Computed values

| crystal | space group | case | theory | remark | cell volume per atom [Å3/atom] |
|---|---|---|---|---|---|
| Cs4IrS4 | C2/m | +3% uniaxial strain along [100] | r²SCAN | not the ground state | 35.9 |
| SrFeCr2O8 | P-3m1 | +2% uniaxial strain along [11-20] | GGA-PBEsol | - | 14.1 |
| KHgO | No. 12 | - | MACE-MPA-0 (machine-learned potential) | - | 26.0 |
| MnFe2Pt2Ni5 | No. 99 | - | GGA-PBEsol | - | 11.9 |